Computed values

With r2SCAN meta-GGA, we obtain for Ca2BO3Cl in P21/c, #14 a F_vib including zero-point energy at 50 K of 77 meV per atom, a F_vib including zero-point energy at 100 K of 76 meV per atom, a F_vib including zero-point energy at 200 K of 66 meV per atom, a F_vib including zero-point energy at 298 K of 49 meV per atom, a F_vib including zero-point energy at 600 K of -37 meV per atom and a F_vib including zero-point energy at 1000 K of -205 meV per atom. Calculations on Co3Fe in P4/mmm, #123 with r2SCAN meta-GGA yield a F_vib including zero-point energy at 50 K of 41 meV per atom, a F_vib including zero-point energy at 100 K of 39 meV per atom, a F_vib including zero-point energy at 200 K of 27 meV per atom, a F_vib including zero-point energy at 298 K of 5 meV per atom, a F_vib including zero-point energy at 600 K of -104 meV per atom and a F_vib including zero-point energy at 1000 K of -308 meV per atom. With r2SCAN+rVV10, we obtain for beta-TcCl3 a F_vib including zero-point energy at 50 K of 40 meV per atom, a F_vib including zero-point energy at 100 K of 37 meV per atom, a F_vib including zero-point energy at 200 K of 23 meV per atom, a F_vib including zero-point energy at 298 K of -2 meV per atom, a F_vib including zero-point energy at 600 K of -119 meV per atom and a F_vib including zero-point energy at 1000 K of -332 meV per atom. Calculations on GaTlSe2 in I4/mcm, #140 with r2SCAN+rVV10 yield a F_vib including zero-point energy at 50 K of 20 meV per atom, a F_vib including zero-point energy at 100 K of 12 meV per atom, a F_vib including zero-point energy at 200 K of -19 meV per atom, a F_vib including zero-point energy at 298 K of -60 meV per atom, a F_vib including zero-point energy at 600 K of -232 meV per atom and a F_vib including zero-point energy at 1000 K of -520 meV per atom.